First-principles data

HISS predicts that an As dangling bond (backed by one Al, one Ga and one In) with S in place of the As near the interface of Al2O3 on As-terminated In0.5Ga0.5As(001) (1.1 Å below the upper Al2O3/As-terminated In0.5Ga0.5As(001) interface (interface 1), in the In0.5Ga0.5As) (remark: one site in one model; not checked against measurements) has a passivation reaction energy (negative if exothermic) exchanging atoms with orthorhombic S8 and grey As (Fermi level at mid-gap of In0.5Ga0.5As) of -1.28 eV.